Calculated properties

We ran RPBE//r²SCAN+rVV10 on the etch step (*Si)(*SiH)2SiH + HF(g) + NH3(g) → (*Si)(*SiH)2SiF + H2(g) + NH3(g) (HF replacing H, with NH3 as the proton's relay) on hydrogen-terminated silicon (110) with one Si-H bond per top-layer atom (1.25 nm² surface cell) (remark: r2SCAN+rVV10 missed its lab check on barriers) and found that its forward barrier from the adsorbed state is 1.15 eV, its E(TS) − E(separated reactants) is 0.70 eV and its reverse activation energy relative to the adsorbed products is 1.43 eV. We ran ωB97M-V//r²SCAN+rVV10 on the reaction O-H* + SiH2(NEt2)2 → O-SiH2(NEt2)* + HNEt2 (SiH2(NEt2)2 = bis(diethylamino)silane) on methylated amorphous SiO2 with 2.8 Si-CH3/nm² and 1.4 OH/nm² (model of SiOCH) (1.45 nm² supercell) (remark: r2SCAN+rVV10 missed its lab check on barriers; a higher saddle may lie on the way; one patch of a glass that a learned potential made; the slab may have a lower form) and found that its activation energy Ea referenced to the adsorbed state is 0.42 eV and its apparent barrier (transition state vs. separated reactants) is -0.65 eV.